Calculated properties

Formula & Space group & Case & Functional & Remark & Result \\
\hline
hydroxylated wurtzite ZnO(0001), with 5.6 bridging OH per nm² & - & surface O atom (bonded to H and 3 Zn; level with the surface's top heavy atom; one of 6 alike) & HSE06 ΔSCF on r²SCAN+rVV10 geometries & the slab has an unscreened polarization field & E$_{B}$(O 1s) (E$_{vac}$ = 0, calibrated to one experimental line) 534.59 eV \\
gas-phase ion-pair formation e⁻ + dmbd → CH3C(CH2)C(CH2)2⁺ + H⁻ + e⁻ & - & parent molecule: 2,3-dimethyl-1,3-butadiene & B2GP-PLYP-D3(BJ)//ωB97X-D3(BJ) & not checked against measurements & thermochemical onset at 0 K 10.94 eV \\
gas-phase dissociation SnMe(SiH3)⁺ (rearranged) → SnMe + SiH3⁺ & - & - & ωB97M-V//ωB97X-D3(BJ) & not checked against measurements & dissociation energy at 0 K 3.14 eV \\
amorphous In-Ga-Zn oxide (In:Ga:Zn = 2:1:1) & - & In atom (with a share of the trapped electrons; neighbours O at 2.09, 2.31, 2.34, 2.48 and 2.59 Å; nearest metal In at 3.18 Å; 1.75 Å from the defect) at an O vacancy (charge 0; the missing O was bonded to 2 In and 1 Ga; nearest metals In at 1.6 Å, In at 1.8 Å, In at 2.7 Å, Ga at 2.8 Å and Ga at 3.4 Å) & r²SCAN ΔSCF & not checked against measurements; a learned potential made the glass & In 3d core-level binding energy shift relative to the In average in the defect-free film 0.00 eV \\
rhombohedral LaAlO$_{3}$ & - & vacancy on the lanthanum sublattice, in its lowest form at each charge & DD-r²SCAN & rough, as the host's stress is far from linear; not checked against measurements & rate of change with pressure of E$_{T}$ − E$_{V}$ for the (-1/-2) level -2 meV/GPa; d(E$_{C}$ − E$_{T}$)/dp, -1/-2 level -6 meV/GPa \\
substitutional nitrogen impurity (N_O) in an amorphous oxide of In and Zn in the atomic ratio 5:1 & - & at an O site originally bonded to Zn at 1.86 Å, Zn at 1.98 Å, In at 2.04 Å, Fermi level at the conduction band minimum, against ½N2 and ½O2 & HSE06 (relaxed in HSE06) & a learned potential made the glass; not checked against measurements, and a related check on crystals missed; one site in one model & formation energy in charge state +1 4.75 eV; formation energy in charge state 0 4.39 eV; formation energy in charge state -1 4.74 eV \\
diamond cubic Si & - & gold substitutional complexed with a tellurium substitutional, net spin 2 μB at charge +1 and 1 μB at charge 0 & HISS & the spin is unsure; such barriers missed their lab check, and real ones can be far lower & Marcus activation energy for electron capture by the defect in charge state +1 0.53 eV; Marcus barrier for hole capture in charge state 0 0.30 eV \\
amorphous SiO$_{2}$ with a free OH density of 1.4 nm⁻² & - & etch step (*O)2SiF2 + HF(g) + HF(g) → (*O)SiF3 + *OH + HF(g) (HF breaking the Si-O back bond, with a second HF as the proton's relay; once the site has reacted with 1 HF), at the Si that starts bonded to F at 1.58, F at 1.58, O at 1.59 and O at 1.60 Å, whose 1.60 Å bond breaks, 1.45 nm² cell & r²SCAN+rVV10 & not checked against measurements; a better way to the gas may need less; one patch of a glass that a learned potential made; one site of one small amorphous model; the surface is metastable, as it has a lower form & desorption energy of the gas-phase product 0.53 eV \\
amorphous In-Ga-O with In:Ga = 2:1 & - & O atom (bonded to 2 In and 1 Ga; 3.39 Å from the defect) at an O vacancy holding one H (charge +1; as H on metal; the missing O was bonded to 1 In and 2 Ga; nearest metals Ga at 2.1 Å, Ga at 2.5 Å, In at 3.1 Å, Ga at 3.2 Å and Ga at 3.6 Å) & LAK on r²SCAN geometries & such values missed their lab check; a learned potential made the glass & electric quadrupole coupling constant C_Q of the O-17 nucleus 5.03 MHz \\
(110)-oriented ZnF$_{2}$ surface & - & reaction Zn* + 2 F* + Si(CH3)3(OCH3)(g) → Zn vacancy + ZnF(OCH3)(g) + SiF(CH3)3(g) at a top Zn atom (originally bonded to 5 F), 1.65 nm² cell & RPBE//r²SCAN+rVV10 & r2SCAN+rVV10 missed its lab check on which materials etch & overall reaction energy per removed atom 1.60 eV \\
NiSi$_{2}$ & Fm$\bar{3}$m & self-supporting film (orientation (111), thickness 0.62 nm), 6 atomic layers, both faces Si-terminated and cut 0.78 Å above the next Ni layer, with 8 O atoms/nm² adsorbed in an ordered layer on the top face, 300 K, current along [1-21] & PBEsol on rescaled r²SCAN geometries & not checked against measurements & ballistic-limit G/W 3.25 G₀/nm; ballistic conductance per unit cross-sectional area 0.404 ×10¹⁵ S/m²; Sharvin conductance per unit area relative to the bulk value 0.664; σ/σ$_{bulk}$ (same constant τ) 0.480 \\
dissociation of adsorbed CH into adsorbed C and H atoms on the Al/Co-terminated CoAl(110) surface & - & - & RPBE//rev-vdW-DF2 & not checked against measurements & energy change of the surface reaction, each species adsorbed on its own 0.16 eV \\
extra H atom at an interstitial site near the amorphous Al$_{2}$O$_{3}$/amorphous InGaZn$_{4}$O$_{7}$ interface & - & 3.9 Å into the amorphous InGaZn4O7 from interface 2, bonded to 1 O at charge +1, bonded to 1 In + 1 Zn at charge -1 & HSE06 & one site in one model; one charge is only metastable; the glass itself may hold the carrier; includes a wider rearrangement of the stack; its depth differs with its charge; this method missed its lab check; includes rebonding & total mass-weighted displacement, +1/-1 18.4 amu^½ Å \\
scission of surface-bound CH$_{2}$C into surface-bound CH$_{2}$ and a carbon adatom on the Si termination of NbSi$_{2}$(10$\bar{1}$2) & - & - & RPBE//rev-vdW-DF2 & - & forward barrier E$_{a}$,fwd, referenced to the adsorbed reactant 1.23 eV \\
removal of one oxygen atom from an isolated IrO$_{2}$Cl$_{2}$ molecule to leave IrOCl$_{2}$ & - & - & PBE0-D3(BJ)//ωB97X-D3(BJ) & not checked against measurements & 0 K bond dissociation energy 3.10 eV \\
bare, unpassivated (001) surface of the C54 polymorph of TiSi$_{2}$ & - & surface Ti atom (bonded to H and 8 Si, and to Si of the adsorbate; 0.1 Å above the adsorbate-free surface's top heavy atom; one of 3 alike) beside intact adsorbed Si2H6, coverage 0.64 per nm² & r²SCAN ΔSCF on r²SCAN+rVV10 geometries & its lab check passed, but had no case like this; the thin slab distorts; the surface is metastable, as it has a lower form; partly dissociated, with a bond stretched by over 18%; at best metastable, as a reacted form is lower & Ti 2p3/2 binding energy shift relative to the substrate peak 0.55 eV; Ti 2p3/2 XPS shift due to initial-state effects, measured from the substrate's own peak 0.79 eV; core-hole screening contribution to the Ti 2p3/2 BE shift relative to the substrate signal -0.24 eV \\
InGaZnO4 & P2/m & Sn on Ga's site next to a vacancy of O, with its cations ordered, on the O site with 2 Ga + 2 Zn neighbours at a mean 1.99 Å, net spin 0 μB at charge +3 and 1 μB at charge +2, in a metastable form at charge +3 & HISS & one charge is never the lowest (negative U); the pair isn't bound at some charges; this method missed its lab check & (3+/2+) charge transition level above the VBM 1.59 eV; (3+/2+) charge transition level below the CBM 2.46 eV \\
Al & Fm$\bar{3}$m & substitutional Ru-Ru pair on Al sites, 108-site supercell & PBEsol on rescaled r²SCAN geometries & not checked against measurements; takes r2SCAN's k-mesh correction, which is too large for this functional; the interaction reaches far, so further shells and periodic images may matter; may not be converged with the k-mesh; only an order of magnitude, with no vibrational entropy & log₁₀ K$_{eq}$ for the pairing reaction X + Y ⇌ XY at 100 °C (dilute limit, concentrations normalized per host atom) 3.9; log₁₀ K$_{eq}$ for the pairing reaction X + Y ⇌ XY at 400 °C (dilute limit, concentrations normalized per host atom) 2.7 \\
monoclinic ZrO$_{2}$ & - & $\mathrm{N_{i}}$ migration, path: the lowest for long-range travel within one plane, charge +3 & PBEsol & not checked against measurements & migration barrier 1.82 eV; migration volume (positive if pressure raises the barrier) 5.0 Å^3; rate of change of the diffusion barrier with equibiaxial tensile strain in the (001) plane -103 meV/%; change in migration barrier per unit tensile strain, uniaxial stress along [100] -31 meV/% \\
disordered RuO$_{2}$/Ru(0001) with 3.8 OH nm⁻², a stand-in for ruthenium's native oxide & - & MoCl5 adsorbed, 1.57 nm² cell & r²SCAN+rVV10 & includes a change of the surface's moments; includes a rearrangement of the surface; one patch of a glass that a learned potential made & difference in cell dipole moment, after minus before adsorption (positive if its positive end points outward) -0.44 e Å; work function change upon adsorption 0.51 eV; ZPE correction to E$_{ads}$ 0.01 eV; ΔS$_{ads}$^harm at 250 °C, 1 bar -201 J/(mol K) \\
*CH$_{3}$CH → *CH$_{2}$CH + *H over Mo(111) & - & - & harmonic transition-state theory on optB88-vdW//rev-vdW-DF2 & the same calculation in rev-vdW-DF2 missed its lab check on barriers & lg(k$_{fwd}$/s⁻¹) at 200 °C 10.1; lg(k$_{fwd}$/s⁻¹) at 300 °C 10.4; lg(k$_{fwd}$/s⁻¹) at 400 °C 10.6; log10 of the reverse rate coefficient in s⁻¹ per surface site at 300 °C, for unit coverages of the reacting species 6.9 \\
the gas-phase dissociative electron attachment e⁻ + Ge(OH)(OtBu) → Ge(OH)⁻ + OtBu & - & - & B2GP-PLYP-D3(BJ)//ωB97X-D3(BJ) & not checked against measurements & thermochemical onset at 0 K 3.59 eV \\
gas-phase reaction BH(NMe2)2 → B(NMe2)2 + H & - & - & ωB97M(2)//PBE0-D3(BJ) & not checked against measurements & bond dissociation enthalpy at 298 K 444.8 kJ mol⁻¹ \\
process CoH$_{2}$Cl(g) + e⁻ → CoH$_{2}$(g) + Cl⁺(g) + 2e⁻ & - & - & PBE0-D3(BJ)//ωB97X-D3(BJ) & not checked against measurements; a ground state's spin is unsure; a species has a lower, rearranged form & thermochemical onset at 0 K 15.10 eV \\